Simulation summary

Task: estimate the MACE-MPA-0 (machine-learned potential) result for Fe4Co3 (0001) (R-3m) (t_film = 11.3 Å).
Answer: surface energy 2.6 J/m^2